First-principles data

crystal	space group	case	functional	remark	result
diffusion of Si along the Rh(111)–β-Si3N4(0001) coincidence boundary	-	matched at 25:3 surface cells, rotated by 30°, Si3N4 strained by 2% and 2%	RPBE	the same calculation in r2SCAN missed its lab check; an idealized interface	energy of the substitutional Si above the most stable state of Si there 0.00 eV; energy of the pair of substitutional Si and a vacancy on Rh sites above the most stable state of Si there 0.86 eV; energy of the Si interstitial or interstitialcy above the most stable state of Si there 0.89 eV
titanium disilicide	Cmcm, No. 63	vacancy-mediated calcium diffusion, on Si's site, paired with a vacancy of Si, axes a < c < b	PBEsol on r²SCAN geometries	not checked against measurements; activation energies built on it missed their lab check	migration barrier (along [100]) 1.84 eV; upper bound on the migration barrier (within the (010) plane) 1.96 eV; upper bound on the migration barrier (in all three dimensions) 3.30 eV; top of the highest hop in which the guest moves (above the lowest guest-vacancy pair) 1.84 eV
the aqueous equilibrium [TaO(OH)4(H2O)]⁻ + C7H6O3 ⇌ [TaO(C7H4O3)(OH)2(H2O)]⁻ + 2 H2O	-	ligand, in any protonation state: salicylate	r²SCAN-D4/SMD//B3LYP-D4 with no outer waters	not checked against measurements, and ωB97M-V/SMD's mean absolute error on binding constants is 9.3 log units	log10 of the equilibrium constant at 25 °C 9.3
cyclo[C(CH2CH3)CH2CH2CHCH](ads) → EtCpH(ads) + H(ads) on iridium(100)	-	EtCpH: 1-ethylcyclopentadiene	rev-vdW-DF2	not checked against measurements	reaction energy (each species adsorbed separately) -0.87 eV
transition state for protolytic elimination of HCl from VCl4 + (CH3)2NNH2 to form V(CH3N(CH3)NH)Cl3 in the gas phase	-	doublet path	ωB97X-D3(BJ)	-	H-Cl distance (forming bond) 1.52 Å; H-Cl Mayer bond order (forming bond) 0.60
CaTiO3/CaHfO3 superlattice (perovskite structure, (110) orientation)	-	1 and 1 cation planes in turn, stress-free, space group P21/c, pseudocubic axes a ≤ b	PBEsol	the same calculation in r2SCAN+rVV10 missed its lab check	soft-mode frequency along a 195 cm-1; soft-mode frequency along b 136 cm-1; soft-mode frequency along c 160 cm-1; soft-mode share of the ionic permittivity along a 0.25; soft-mode share of the ionic permittivity along b 0.13; soft-mode share of the ionic permittivity along c 0.19
antipolar orthorhombic (Pbca) Hf0.5Zr0.5O2	-	clamped to the polar phase's (011) plane at +3% biaxial strain, in its own lowest orientation, one quasi-random Hf16Zr16O64 cell	r²SCAN+rVV10	not checked against measurements	shortest edge of the pseudocubic cell 5.020 Å; middle edge of the pseudocubic cell 5.096 Å; longest edge of the pseudocubic cell 5.408 Å
amorphous Ga-Zn oxide (Ga:Zn = 5:1)	-	O atom (bonded to 3 Ga; 2.63 Å from the defect) at interstitial H (charge +1; as a hydroxyl; nearest metals Ga at 2.4 Å, Ga at 2.4 Å, Ga at 2.8 Å, Ga at 3.0 Å and Ga at 3.1 Å)	r2SCAN	such values missed their lab check; a learned potential made the glass	quadrupole coupling C_Q of ¹⁷O 2.57 MHz; field-gradient asymmetry η 0.54